Simulation summary

At the r2SCAN with spin–orbit coupling level, p-type carriers in TlHPO$_3$ in No. 14 shows a S at carrier concentration 1e+18 cm⁻³ and T = 900 K of 738 μV K⁻¹, a S at carrier concentration 1e+19 cm⁻³ and T = 900 K of 539 μV K⁻¹, a S at carrier concentration 1e+20 cm⁻³ and T = 900 K of 341 μV K⁻¹ and a S at carrier concentration 1e+21 cm⁻³ and T = 900 K of 146 μV K⁻¹.
According to r2SCAN, La2MnAgAs2O2 in P-4m2 (at 300 K) (remark: metallic, and in good metals electrons carry most of the heat; the lattice part leaves out scattering by electrons, so may be too high) has a κ$_L$,a of 4.1 W m⁻¹ K⁻¹, a lattice thermal conductivity along the b axis of 4.1 W m⁻¹ K⁻¹ and a lattice thermal conductivity along [001] of 1.4 W m⁻¹ K⁻¹.
According to r2SCAN, CuBSeS in No. 24 has a NLO coefficient d$_{powder}$ of 10.7 pm/V, a largest second-harmonic generation d coefficient for all-parallel polarisations of 14.6 pm/V and a Miller's rule coefficient Δ of 0.027 pm/V.
At the r2SCAN+rVV10 level, Bi$_4$In$_2$S$_9$ in No. 165 (at a temperature of 300 K) shows an a-axis κ$_{ph}$ within one 100 nm crystallite of 1.0 W m⁻¹ K⁻¹, a b-axis lattice thermal conductivity of a single 100 nm grain of 1.0 W m⁻¹ K⁻¹ and a lattice thermal conductivity κ$_L$ of an individual 100 nm crystallite along the c axis of 1.1 W m⁻¹ K⁻¹.